Compound  Space group  System  Theory  Result
LaBi2  Cmce  on the lattice of YBi2  GGA-PBEsol  theoretical band gap 0.0 eV
zincblende GaAs  F-43m, no. 216  under uniaxial strain of -4.5% in the [111] direction  MS2  lowest zone-center optical phonon frequency (negative if imaginary) 277.5 1/cm
orthorhombic gold aluminum zirconium oxide AuAlZr2O6  Pmm2, no. 25  under an applied pressure of 5 GPa  GGA-PBEsol  V/N 13 Å^3/atom
Ni2AgCuAl2  Amm2  -  RPBE  D(E) averaged from about 0.2 eV below to about 0.2 eV above E_F 0.372 states/eV per atom